First-principles data

| crystal | case | theory | remark | result |
|---|---|---|---|---|
| am-HfO$_{2}$ with a surface OH concentration of 6.7 per nm² | surface Hf atom (bonded to 6 O, and to S of the adsorbate; 3.3 Å below the adsorbate-free surface's top heavy atom) beside intact adsorbed EtSH, areal coverage of 0.84 per square nanometer | HSE06 ΔSCF on r2SCAN+rVV10 geometries | its lab check passed, but had no case like this; one small patch, and a learned potential made the glass; less sure for a transition metal in a compound | core-level Hf 4f7/2 binding-energy shift (relative to the substrate's own line) 0.23 eV |
| OH-terminated α-cristobalite SiO$_{2}$(101) bearing 4.9 single Si–OH groups per square nanometer | Hf atom (in a molecule with no bond to the surface; bonded to 4 N) of intact adsorbed Hf(NEtMe)4, areal coverage of 0.61 per square nanometer | PBEsol ΔSCF on r2SCAN+rVV10 geometries | not checked against measurements; at best metastable, as a reacted form is lower; less sure for a transition metal in a compound | core-level Hf 4f7/2 binding-energy shift (relative to Hf bonded to 4 N in gaseous Hf(NEtMe)4) 0.20 eV |